{"compound": "initially bare Al(110), then modified (added O: 8.9 per nm²)", "system": "recoil ejection of O from the surface, kick along the outward normal to the O atom, which has 2 O-Al bonds to the surface and is outermost, 0.90 nm² cell at 0 K, one trajectory after a recoil of 11.0 eV", "method": "r2SCAN molecular dynamics", "pull-back force on O at 60.84 fs [eV/Å]": 0.50, "pull-back force on O at 79.02 fs [eV/Å]": 0.19}